Calculated properties

## Ga2O3 (P-3m1)
GW (G0W0 from PBE) results
computed direct band gap: 3.923 eV
measured: Ga2O3 (β, C2/m): smallest direct gap 4.9 eV (ARPES)